Calculated properties

Within r²SCAN+rVV10, Ti2SnO6 (space group No. 193) is found to have a density of 5.24 g/cm³, an energy above competing phases of 147 meV/atom and a cohesive energy of 6.13 eV/atom.

Rb5ZnGeBr3 (space group No. 11) was studied in r²SCAN, where its density equals 3.37 g/cm³, its energy above competing phases equals 23 meV/atom and its cohesive energy equals 2.55 eV/atom.

SrLa2CuO5 (space group No. 58) was studied in r²SCAN, where its density equals 5.92 g/cm³, its energy above competing phases equals 163 meV/atom and its cohesive energy equals 5.84 eV/atom.

Within r²SCAN+rVV10, ordered ReBr0.5Cl3.5 (space group No. 13) is found to have a density of 4.77 g/cm³, an energy above competing phases of -1 meV/atom and a cohesive energy of 3.50 eV/atom.